Ge dangling bond (backed by two Ge and one Si) with N in place of the Ge near the interface of SiO2 on relaxed Si0.25Ge0.75(001), 0.5 Å from interface 2 on the Si0.25Ge0.75 side; r²SCAN (remark: one site in one model; not checked against measurements); passivation reaction energy (negative if exothermic) exchanging atoms with N2 molecules and Ge (Fermi level at mid-gap of Si0.25Ge0.75): 0.53 eV